Computed values

1. SnSTe (P63mc, #186): rVV10 lowest Γ-point phonon frequency excluding acoustic modes (imaginary reported as negative) 25.05 cm-1
2. TiZr2Se3S3 (P1, #1), in the unit cell of HfZr2Se3S3: MACE-MPA-0+D3(BJ) (machine-learned potential) lowest Γ-point phonon frequency excluding acoustic modes (imaginary reported as negative) 55.15 cm-1
3. PdCu3 (I4/mmm, #139): WC density of states within about 0.2 eV of the Fermi energy 0.338 states/eV per atom, average Fermi velocity 7.762 10⁵ m/s
4. rocksalt BAs: r2SCAN+SOC density of states within about 0.2 eV of the Fermi energy 0.363 states/eV per atom, average Fermi velocity 13.01 10⁵ m/s
5. ordered Sc0.625Ga0.375N (R-3m, #166): HSE theoretical VBM–CBM gap 1.96 eV
6. KIF2 (P63/mmc): HSE theoretical VBM–CBM gap 3.06 eV
7. Rb2In2As2O (C2/m): r²SCAN cell volume per atom 27.8 Å^3/atom
8. V3Ag2 (I4/mmm): GGA-PBEsol (remark: without LO-TO splitting) maximum zone-center phonon frequency (no LO-TO splitting) 310 cm-1